Compound & Space group & System & Method & Remark & Result \\
\hline
HfTi2SiO8 & Cmm2 & - & r2SCAN & - & formation energy -3.24 eV/atom \\
monoclinic Y$_{6}$Sb$_{5}$Se(010) surface & #12 & 6.4 Å thick layer & HSE03 & - & work function 3.87 eV \\
monoclinic CdC$_{4}$N$_{2}$H$_{4}$Cl$_{2}$(100) surface & #12 & 11.5 Å thick layer & r2SCAN & - & ionization potential 6.75 eV \\
AlB2-type ScB2 & P6/mmm & V substituting for Sc, 1 in 8 & BEEF-vdW & - & density of states within about 0.4 eV of the Fermi level 0.267 states/eV per atom \\
Ti2SiMoC4 & P3m1 & Ge substituting for C (next to 1 Si and 3 Ti), 1 in 16 & PBEsol & - & substitution energy 2.42 eV \\
monoclinic W$_{7}$MoN$_{8}$ & #3 & neutral Mo-on-W antisite defect (site 3 of 4), simulation box of 32 atoms & r2SCAN & - & density of states within about 0.4 eV of the Fermi level 0.500 states/eV per atom \\
monoclinic Na$_{2}$BaSrB$_{2}$O$_{6}$ & #8 & - & PBEsol & - & formation energy -2.59 eV/atom \\
CsMo$_{3}$Te$_{3}$ & - & film, in (10$\bar{1}$0) orientation,, ~9 Å thick & HSE06 & doubtful: the k-mesh, or the interpolation on it, may be too coarse & work function 2.93 eV \\
tetragonal Hf$_{2}$RuPdBi$_{2}$(010) surface & #122 & 4.5 Å thick layer & HISS+SOC & doubtful: it includes the strain energy of another functional's geometry & surface energy 1.31 J/m2 \\
triclinic SnHgS$_{2}$(100) surface & #2 & 3.7 Å thick layer & HSE06 & - & density of states within about 0.2 eV of the Fermi level 0.167 states/eV per atom \\
cubic HfFe$_{4}$Al & #216 & substitutional Zr on the Hf site, substitution level 1/4 & AM05 & - & density of states within about 0.4 eV of the Fermi level 0.817 states/eV per atom; spin polarisation near the Fermi level -0.66 %; net spin moment of the cell 24.63 μB; largest spin moment on one atom 1.697 μB \\
ThPb$_{3}$ & - & film, in (111) orientation,, ~11 Å thick, outermost Pb replaced by Bi & PBEsol & - & mean distance to the nearest neighbour 3.301 Å; height between the outermost atoms 8.625 Å; distance from a replaced site to the nearest atom of the rest of the film 3.440 Å \\